With DFT (PBEsol), we obtain for the band of the Hf-O stretch of O bonded to Hf and Si (mixed with the Si-O stretch of O bonded to Hf and Si; one mode per cell) at the reacting site after the step Hf-O-H* + SiH3(NiPr2) → Hf-O-SiH3* + HNiPr2 (earlier: HfCl4 binds at O-H and loses Cl as HCl, then H2O replaces the grafted group's Cl with OH, releasing HCl (three times)) on alpha-cristobalite SiO<sub>2</sub> (101) surface carrying 4.9 × 10¹⁴ single silanols/cm² (in-plane cell area of 1.6 nm²) (remark: such values missed their lab check in r2SCAN+rVV10; the product may have lower forms; less sure, as it couples to atoms that were held) a ν̃_harm of 382 cm^-1.